When monoclinic Be₂GeSiN₄ in No. 7 is calculated with r2SCAN with the gap of HSE06, with independent particles, the film extinction coefficient at 193 nm is 0.09 and the film refractive index at 193 nm is 2.61.